{"compound": "diamond cubic Si", "space_group": "Fd-3m", "system": "C on Si's site next to interstitial O, charge 0, Cs symmetry, local vibrational mode: the highest of 5, an asymmetric Si-O-Si stretch", "method": "r²SCAN", "mode kinetic energy fraction on the defect O": 0.80, "fraction of the mode's kinetic energy on a Si atom 1.61 Å from the defect's O atom": 0.11, "fraction of the mode's kinetic energy on a Si atom 1.63 Å from the defect's O atom": 0.09, "tilt of the defect O atom's oscillation direction away from ⟨111⟩ [degrees]": 5}